| crystal | symmetry | method | computed spin-orbit-corrected G0W0 minimum direct gap [eV] | smallest vertical gap minus band gap by single-shot GW including spin-orbit effects [eV] |
|---|---|---|---|---|
| PbO | Ibam, no. 72 | G₀W₀@r2SCAN (with r2SCAN's spin-orbit coupling added) | 3.44 | 0.42 |